Computed values

Within DFT (r2SCAN), the 180° domain wall on (100) in polar orthorhombic (Pca21) ZrO2 (with the tetragonal pattern kept and the polar layers in register, at +1% biaxial strain across the polar axis) (remark: not checked against measurements) is found to have a domain wall formation energy (DWE) of 165.6 mJ/m², a domain-wall migration barrier for a one-step shift of the whole wall, with O staying in its cation tetrahedron of 73.7 mJ/m² and a ΔP across the domain wall with O confined to its cation tetrahedron of 94.6 μC/cm².
The reaction [C4H7O2]* + Hf(NMe2)4 → NMe2* + [C4H7O2]Hf(NMe2)3 (Hf(NMe2)4 = tetrakis(dimethylamido)hafnium) at a full inhibitor layer of butanoic acid (bound by nPrCOOH + OH* → C4H7O2* + H2O; 3.4 per nm²) on OH-terminated amorphous SiO2 (4.1 OH nm⁻²) (at a gas pressure of 10 Pa, in a 1.45 nm² simulation cell) was studied in transition-state theory on optB88-vdW//r2SCAN+rVV10 (remark: not checked against measurements; an unconfirmed saddle; one patch of a glass that a learned potential made; the separated products may be too high; the slab has a lower form; with estimated vibrations), where its lg(r_net / s⁻¹) per site, competing pathways excluded, T = 150 °C equals -10.0, its lg(r_net / s⁻¹) per site, competing pathways excluded, T = 250 °C equals -9.1 and its lg(r_net / s⁻¹) per site, competing pathways excluded, T = 350 °C equals -8.4.
The reaction MoO2Cl2 → MoO2Cl2* (between the inhibitors) at a full inhibitor layer of ethanethiol (bound by EtSH → C2H5S* + ½ H2; 5.9 per nm²) on bare Mo(110) (1.54 nm² cell, gas at 10 Pa) was studied in transition-state theory on rev-vdW-DF2//r2SCAN+rVV10 (remark: not checked against measurements; from a constrained structure, not a true saddle; the adsorbed precursor is ionized, so this holds only at about one per cell; the inhibitors move aside, over an unknown barrier; the top may be a constrained point on the way into the layer; with estimated vibrations), where its activation energy of the reaction from the adsorbed state, from the local Arrhenius slope at 400 °C equals 1.08 eV and its log10(k/s⁻¹) from the adsorbed state at 400 °C equals 4.1.
A defect pair of a N-for-O substitution and a N-for-O substitution in anatase TiO2 [I4_1/amd] (lowest-energy structure taken separately for each charge) was studied in hybrid DFT (HSE06) (remark: the pair may not be bound; not checked against measurements), where its ΔE_form at ε_vol = -1.5% (hydrostatic), q = -2, EF at VBM equals 74 meV, its ΔE_form (-2% biaxial strain, (001) plane, q = -2, EF at VBM) equals 375 meV and its ΔE_form (-1% strain, uniaxial stress ∥ [100], q = -2, EF at VBM, most stable orientation) equals 81 meV.
The reaction Ru(C6H6)(chd) → Ru(C6H6)* + chd (with further changes of bonds; Ru(C6H6)(chd) = (benzene)(1,3-cyclohexadiene)ruthenium) on OH-terminated amorphous Al2O3 (7.2 OH nm⁻²) (at a gas pressure of 10 Pa, in a 1.11 nm² simulation cell) was studied in transition-state theory on ωB97M-V//r2SCAN+rVV10 (remark: r2SCAN+rVV10 missed its lab check on sticking probabilities; a lower path may exist; crowded by its periodic images; includes a surface proton's move; one patch of a glass that a learned potential made; other bonds change too; the slab has a lower form; with estimated vibrations), where its lg(r_net / s⁻¹) per site, competing pathways excluded, T = 150 °C equals -19.1, its lg(r_net / s⁻¹) per site, competing pathways excluded, T = 250 °C equals -15.9, its lg(r_net / s⁻¹) per site, competing pathways excluded, T = 350 °C equals -13.7 and its lg(r_net / s⁻¹) per site, competing pathways excluded, T = 450 °C equals -12.2.
IrF6(ads) → IrF5(ads) + F(ads) on IrAl(110) with mixed Al/Ir termination was studied in harmonic transition-state theory on rev-vdW-DF2 (remark: this method missed its lab check on barriers; the surface itself rearranges; it probably has a faster way to split), where its log10(kf/s⁻¹) at 200 °C equals 12.5, its log10(kf/s⁻¹) at 300 °C equals 12.6, its log10(kf/s⁻¹) at 400 °C equals 12.6, its log₁₀(k_−1/s⁻¹), reverse step, per site with θ = 1 for each reacting adsorbate, T = 300 °C equals -6.5 and its log10 of the fraction of gas-phase collisions with the surface that lead to reaction at 300 °C equals 0.0.
Within DFT (PBEsol), Zn at the Σ17 (410)[001] symmetric tilt grain boundary in fcc Cu (GB solute coverage = 1.26 atoms nm⁻²) (remark: the same calculation in r2SCAN missed its lab check) is found to have a min. E_seg, E(most stable segregation site) − E(most stable site in bulk Cu) of -0.21 eV.
ZnO (P63mc) with Si on 6.25% of the Zn sites (2.6×10²¹ cm⁻³) (periodic array of neutral dopants, at the undoped r2SCAN lattice, no spin-orbit coupling) was studied in TASK on r2SCAN geometries (remark: not checked against measurements), where its Fermi energy above the conduction band edge for jellium doping of the pure host to the same electron density equals 2.439 eV.
a free-standing (-111) film of 6 cation layers cut from monoclinic (P21/c) HfO2 (bare, doped with 2 Lu for Hf and 1 O vacancy per 44 Å² cell, dopants in the middle layers) was studied in one-shot HSE06 on r2SCAN+rVV10 orbitals and geometries (remark: not checked against measurements; the k-mesh can miss a band edge; 4f levels left out), where its ionisation energy on the higher-vacuum-level side equals 7.60 eV, its IE (lower-E_vac face) equals 7.49 eV, its electron affinity (E_vac − EC), higher-E_vac face equals 2.65 eV, its electron affinity (EA) on the lower-vacuum-level side equals 2.54 eV and its calculated bandgap energy (counting any surface states) equals 5.0 eV.
a free-standing (010) film of 6 cation layers cut from polar orthorhombic (Pca21) HfO2 (polar axis c, bare) was studied in one-shot HSE06 on r2SCAN+rVV10 orbitals and geometries (remark: this method missed its lab check; the k-mesh can miss a band edge), where its bulk-referenced ionization potential (average of the two surfaces) equals 8.61 eV.
D023 Al3Zr [I4/mmm] (D023 structure) was studied in r2SCAN + SOC (remark: not checked against measurements), where its ρλ along the a axis at constant λ equals 16.3 ×10⁻¹⁶ Ω m², its resistivity–mean free path product for transport along c, constant-λ approximation equals 30.4 ×10⁻¹⁶ Ω m² and its product of bulk resistivity and electron mean free path, averaged over current directions, with constant mean free path equals 19.3 ×10⁻¹⁶ Ω m².
Within PBEsol ΔSCF on r2SCAN+rVV10 geometries, a C atom (in C14H16Ru; bonded to 3 H and C; one of 2 alike) of reacted Ru(EtCp)2 (split into C14H16Ru (on Ru) and 2 × H (on Ru)) on uncovered (0001) face of ruthenium (coverage = 0.99/nm2) (remark: not checked against measurements; other products may be lower; the hole is probably overscreened in this small cell; a charge-transfer final state, so the main line may lie higher) is found to have a core-level C 1s binding-energy shift (relative to C bonded to 3 H and C in gaseous Ru(EtCp)2, after adding the adsorbate-free surface's work function) of 0.28 eV.
The initial uptake of tricarbonyl(2,3-dimethylbutadiene)ruthenium after the inhibitor bis(dimethylamino)dimethylsilane (100 Pa; a layer with a one-molecule gap in each cell wherever it stays) on bare TiN(100) substrate compared with an amorphous Si3N4 substrate exposing 4.3 NH2 and 4.3 NH sites per nm² (10 Pa precursor partial pressure) was studied in transition-state theory on r2SCAN+rVV10 (no better than guessing on published processes) (remark: this method missed its lab check on sticking probabilities; first steps on ideal surfaces, not a film's selectivity; one patch of a glass that a learned potential made; the limits are for a further step that takes 1 s or no time; the slab has a lower form; this approach missed its lab check on selectivity; uptake on TiN(100) is rough), where its lower end of the estimated range of log10 of the TiN(100) versus Si3N4 uptake-rate ratio at 150 °C equals -7.6, its lower end of the estimated range of log10 of the TiN(100) versus Si3N4 uptake-rate ratio at 250 °C equals -6.7, its upper bound of the log10 uptake-rate ratio of TiN(100) to Si3N4 at 150 °C equals 17.0 and its upper bound of the log10 uptake-rate ratio of TiN(100) to Si3N4 at 250 °C equals 14.6.
Within PBEsol on HSE06 geometries, interstitial C next to interstitial H in 4H-SiC [P63mc] (4H polytype, charge 0, spin 1/2, about Cs symmetry, nucleus: H with 1 C at 1.09 Å, part of the defect, 2.04 Å from the atom with the most spin) is found to have an isotropic ¹H HFCC a_iso of -5.54 MHz, an axial component b of the ¹H hyperfine tensor (with A∥ = a + 2b) of 3.35 MHz and a net unpaired spin inside the atomic Voronoi polyhedron of 0.006 electrons.
A defect pair of the N self-interstitial and the N self-interstitial in wurtzite AlN [P6_3mc] (charge 0, atom: Al with 6 N at 1.86 to 2.31 Å, 1.9 Å from the defect) was studied in DFT (r2SCAN), where its net Bader charge on Al in the ground state equals 2.41 e and its Δq_Bader(Al) relative to the pristine bulk equals 0.01 e.
Within LAK on r2SCAN geometries, a Ga atom (neighbours O at 1.81, 1.82, 1.85 and 1.86 Å; nearest metal In at 3.02 Å; 2.65 Å from the defect) at interstitial H (charge +1; as a hydroxyl; nearest metals Zn at 2.5 Å, In at 2.6 Å, Ga at 2.6 Å, In at 2.7 Å and In at 3.0 Å) in amorphous InGaZnO_x (In/Ga/Zn molar ratio 4/1/1) (remark: such values missed their lab check; a learned potential made the glass) is found to have a C_Q(⁷¹Ga) of 17.4 MHz and an EFG asymmetry parameter η of 0.74.
A metal with a share of the trapped electrons at an O vacancy (charge 0) in amorphous-phase InGaZnO4 was studied in HSE06 ΔSCF on r2SCAN geometries (remark: not checked against measurements; a learned potential made the glass; some sites may ionize in a larger cell; some sites include a lasting rearrangement of the glass), where its In 3d ⟨ΔEb⟩ over 50 In sites (zero at the mean In binding energy of the film without defects) equals -0.40 eV, its In 3d CLS (min. of 50 In sites, site BE minus average In BE in the defect-free film) equals -1.02 eV, its In 3d core-level binding energy shift relative to the In average in the defect-free film (maximum over 50 sites where the atom is In) equals 0.15 eV, its 1σ of the In 3d CLS (N = 50 sites with In as that atom) equals 0.28 eV, its ΔEB(In 3d) relative to the In average in the defect-free film (mean of the 12 sites coordinated to 3 O) equals -0.29 eV and its ΔEB(In 3d) relative to the In average in the defect-free film (mean of the 29 sites coordinated to 4 O) equals -0.44 eV.
A defect pair of a N-for-O substitution and a H interstitial defect in B1 MgO (lowest-energy structure taken separately for each charge) was studied in hybrid DFT (HSE06) (remark: the supercell may bias an open shell's anisotropy; not checked against measurements), where its lowest (most negative or least positive) strain derivative of the formation energy among defect orientations, (001) biaxial tension, charge state +1, Fermi level at the valence band maximum equals -101 meV/%, its (dE_f/dε_∥)_max over orientations, (001) biaxial strain, tension positive, q = +1, EF = E_VBM equals -88 meV/%, its strain sensitivity of the defect formation energy under [110] uniaxial tensile stress, signed minimum over orientations (q = +1, Fermi level at VBM) equals -66 meV/% and its maximum strain derivative of the defect formation energy over orientations, uniaxial tension along [110], charge state +1, Fermi level at the VBM equals -20 meV/%.
The metal atom (of those within 4 Å) whose 1s level changes most at an O vacancy (charge +2) in amorphous In-Ga-Zn oxide (In:Ga:Zn = 2:1:1) was studied in LAK ΔSCF on r2SCAN geometries (remark: not checked against measurements; a learned potential made the glass; some sites aren't minima in HSE06; most sites include a lasting rearrangement of the glass), where its 1σ of the Zn 2p CLS (N = 9 sites with Zn as that atom) equals 0.16 eV.
Within DFT (r2SCAN), the 180° domain wall on (10-10) in wurtzite ZnSe (the zigzag inversion boundary IDB*, at -3% biaxial strain across the polar axis) (remark: not checked against measurements) is found to have a domain wall formation energy (DWE) of 169.3 mJ/m², a domain-wall motion barrier per unit wall area of 282.2 mJ/m² and a polarization jump across the domain wall of 124.2 μC/cm².
Within r2SCAN+rVV10//rev-vdW-DF2, Al3Sc(211) [Pm-3m] (outer planes as cut: Al2/AlSc/Al2/AlSc at depths of 0.0/0.8/1.7/2.5 Å) (remark: not checked against measurements) is found to have a surface energy γ (at mid-range chemical potentials) of 1.7 J/m^2.
Within HSE06+rVV10 on r2SCAN+rVV10 geometries, one Mo atom on free-standing graphene with a six-atom hole (one ring) whose 6 rim atoms are replaced by O (remark: not checked against measurements) is found to have an out-of-plane migration barrier through the layer from the landing site of 0.13 eV and a penetration barrier through the sheet from the most stable site of 1.55 eV.
Within HSE06 + Boltzmann transport with a constant mean free path, Pt3O4 [Pm-3n] (relaxed using the r2SCAN functional) (remark: not checked against measurements) is found to have a transverse orbital magnetoresistance ratio averaged over three axes for field times mean free path of 100 T nm of 1.3 %, a transverse orbital magnetoresistance ratio averaged over three axes for field times mean free path of 1000 T nm of 31 %, an orbital LMR at B × MFP = 100 T nm (mean of three axes) of 0.42 % and an orbital LMR at B × MFP = 1000 T nm (mean of three axes) of 5.4 %.
Within rev-vdW-DF2, atomic H adsorbed on Si-terminated tetragonal MoSi2(112) precovered with 2.4 N(CH3)2 per nm² (in-plane cell area 1.24 nm²) is found to have a d(H_ads–Si_surf), shortest of 1.51 Å.
Within transition-state theory on HSE06-D3(BJ)//r2SCAN+rVV10, tricarbonyl(trimethylenemethane)ruthenium adsorbed on a full inhibitor layer of (dimethylamino)trimethylsilane (bound by SiMe3(NMe2) + H* → SiC3H9* + C2H7N; 2.0 per nm²), less one molecule per cell, on β-Si3N4(0001) with 6.0 OH and 6.0 NH per nm² (1.50 nm² cell) (remark: not checked against measurements; the slab has a lower form; with estimated vibrations) is found to have a molecular desorption activation energy from the local Arrhenius slope at 250 °C of 0.62 eV, a base-10 logarithm of the rate constant for desorption of the intact molecule in s⁻¹ at 150 °C of 10.2, a base-10 logarithm of the rate constant for desorption of the intact molecule in s⁻¹ at 250 °C of 11.6 and a base-10 logarithm of the rate constant for desorption of the intact molecule in s⁻¹ at 350 °C of 12.5.
the gas-phase dissociative electron attachment e⁻ + Bi(SH)3 → Bi(SH)2 + SH⁻ was studied in r2SCAN-D4//ωB97X-D3(BJ) (remark: not checked against measurements), where its thermochemical reaction threshold ΔE(0 K) equals 0.07 eV.
Within HSE06 + Boltzmann transport with a constant relaxation time, WNiP [P-62m] (relaxed using the r2SCAN functional) (remark: the same calculation in r2SCAN missed its lab check on Hall coefficients for a constant mean free path) is found to have an ordinary Hall coefficient R0 at 295 K in a weak field parallel to a (negative for electron-like carriers) of -9.39 ×10⁻¹⁰ m³/C, an initial slope dρ_H/dB of the ordinary Hall resistivity at 295 K for B ∥ c (negative if electron-like) of -9.85 ×10⁻¹⁰ m³/C and a direction-averaged initial slope dρ_H/dB of the ordinary Hall resistivity at 295 K (negative if electron-like) of -9.54 ×10⁻¹⁰ m³/C.
Interstitial Zn in diamond-cubic Ge [Fd-3m] (net spin 1 μB at charge +1 and 0 μB at charge 0) was studied in DD-r2SCAN (remark: such values missed their lab check), where its emission linewidth at 0 K for electron capture by the +1 charge state equals 0.03 eV and its luminescence band width at 0 K for capture of a hole by the defect with charge 0 equals 0.04 eV.
Within HSE06 on r2SCAN geometries, an O atom (bonded to 2 In and 2 Zn at 2.01 to 2.31 Å) in amorphous InGaZnO_x (In/Ga/Zn molar ratio 1/1/2) (defect-free, melt-quenched sample 4) (remark: such values missed their lab check; a learned potential made the glass; the sign means little, as η is near 1) is found to have a ¹⁷O quadrupolar coupling constant C_Q of -3.08 MHz.
Within r2SCAN+rVV10, wurtzite AlN with 33.3% Lu on the cation sublattice (biaxially strained (+3%) (0001) film, single Al32Lu16N48 SQS, coherent polarization reversal through the layered hexagonal phase) is found to have a transition-state volume per cation of 22.84 Å^3, a c/a ratio in the transition-state geometry of 1.329 and a calculated bandgap energy (at the transition state) of 1.8 eV.
Re2C [P6_3/mmc] ((10-11) single crystal, in-plane transport perpendicular to [-12-10], fully diffuse surface scattering (p = 0)) was studied in r2SCAN + a Boltzmann size-effect model (remark: not checked against measurements; its bulk resistivity comes from a calculation that missed its lab check), where its thin-film resistivity at 295 K and 5 nm thickness equals 10.2 μΩ cm, its thin-film resistivity at 295 K and 10 nm thickness equals 7.53 μΩ cm and its thin-film resistivity at 295 K and 20 nm thickness equals 6.10 μΩ cm.
Within DFT (r2SCAN), an In atom (bonded to 6 O; 3.02 Å from the defect) at interstitial H (charge -1; as a hydroxyl; nearest metals Zn at 2.4 Å, In at 2.6 Å, In at 2.6 Å, In at 3.0 Å and In at 3.0 Å) in amorphous InGaZnO_x (In/Ga/Zn molar ratio 4/2/3) (remark: such values missed their lab check, which had only other elements; a learned potential made the glass; it may ionize in a larger cell; metals trap two of the electrons, and in HSE06 such forms are almost never as stable as charge +1; includes a lasting rearrangement of the glass; the sign means little, as η is near 1) is found to have a C_Q (e²qQ/h) of ¹¹⁵In of -55 MHz and an EFG asymmetry parameter η of 0.94.